DFT results

* fcc Cu (perfect crystal), uniaxial tension normal to (221) at 0 K, lateral lattice fixed, no shear, minimal cell (slip suppressed): RPBE (remark: not checked against measurements) ideal tensile strength σ_max (peak normal stress) 17.5 GPa
* perfect body-centred cubic Mo, uniaxial tension normal to (332) at 0 K, lateral lattice fixed, no shear, minimal cell (slip suppressed): GGA-PBEsol (remark: not checked against measurements) ideal tensile strength σ_max (peak normal stress) 46.5 GPa